Simulation summary

formula  symmetry  system  method  D(E) averaged from about 0.4 eV below to about 0.4 eV above E_F [states/eV per atom]  frequency of the highest optical mode at Γ in the computed cell [cm⁻¹]  highest spin magnetic moment among all atomic sites [μB]
CoSe  #166  same cell size and shape as MnSe  PBEsol  1.816  113.1  1.954